DFT results

At the HISS level, interstitial W in monoclinic HfO2 [P21/c] (net spin 0 μB at charge +4 and 1 μB at charge +3) (remark: the spin is unsure; a lower electronic state was found; an unsure charge correction; the host also self-traps holes; such values missed their lab check) shows a vertical emission energy for radiative hole capture at charge state +3 of 1.84 eV and a vertical photoionisation energy for hole release from charge state +4 of 3.93 eV. According to HSE06, Ni on Zr's site in monoclinic ZrO2 [P21/c] (net spin 2 μB at charge 0 and 1 μB at charge -1) (remark: the same atoms are lower as another defect; such energies were too low in their lab check) has an Eem for electron capture at q = 0 (vertical, if radiative) of 2.90 eV. According to DD-r2SCAN, the vacancy-gallium pair (V_Si–Ga_Si) in 4H-carborundum (hexagonal–hexagonal Si site pair, spin magnetic moment per defect of 2 μB at charge -1 and 3 μB at charge -2) (remark: the same atoms are lower as another defect; the spin is unsure; may be a broken-symmetry spin state; the pair isn't bound at some charges; such values missed their lab check) has an Eem for electron capture at q = -1 (vertical, if radiative) of 1.33 eV, an E_abs for electron photoemission to the conduction band from q = -2 (vertical) of 1.81 eV, a vertical emission energy for radiative hole capture at charge state -2 of 1.69 eV and a vertical photoionisation energy for hole release from charge state -1 of 2.17 eV. At the r2SCAN level, the carbon-antimony pair (C_i–Sb_Si) in diamond cubic elemental silicon [Fd-3m, #227] (spin state with total moment 0 μB for defect charge +1 and 1 μB for defect charge 0) (remark: such energies were too low in their lab check) shows an Eem for electron capture at q = +1 (vertical, if radiative) of 0.30 eV, an E_abs for electron photoemission to the conduction band from q = 0 (vertical) of 0.56 eV, a vertical emission energy for radiative hole capture at charge state 0 of 0.21 eV and a vertical photoionisation energy for hole release from charge state +1 of 0.47 eV.